* rhombohedral YOCl, S at the Cl position, 1 of 8 replaced: MACE-MPA-0 (machine-learned potential) (remark: doubtful: it includes the strain energy of another functional's geometry) substitutional energy 2.62 eV
* IrSn2 (Fm-3m), Zn substituting for Sn, 1 in 16: PET-OMAD-S (machine-learned potential) substitutional energy 0.55 eV
* MnCaF$_6$ (No. 149), Bi at the Ca position, 1 of 6 replaced: r²SCAN+rVV10 substitutional energy 5.79 eV
* In$_2$SrP$_2$ (No. 166), As at the P position, 1 of 14 replaced: r²SCAN+D3(BJ)-ATM substitutional energy -0.01 eV